DFT results

[AM05] AuCu2InS4 (space group I-42m), neutral Au vacancy, 32-atom cell (remark: doubtful: the average over energy may be far from the value at the Fermi level itself, and can even change the other way): DOS within ~0.4 eV of EF = 0.626 states/eV per atom